Simulation summary

compound	space group	case	functional	theoretical band gap [eV]
MoCu2Se4	P-42m	-	HSE	1.4
AlPt6Y2(001) surface	C2/m	12.0 Å slab	HSE	0.0